DFT results

formula; space group; method; result
Na6STeCl2; C2; GGA-PBE; "D_calc 2.109 g/cm3; avg. NN distance r_NN 2.736 Å; lattice parameter a 7.598 Å; b-axis lattice constant 7.143 Å; c-axis lattice parameter 10.72 Å; angle between the a and c axes of the conventional cell 93.96 degrees"
half-Heusler ZrCoSb; -; GGA-PBEsol; conduction-band effective mass 1.68 m_e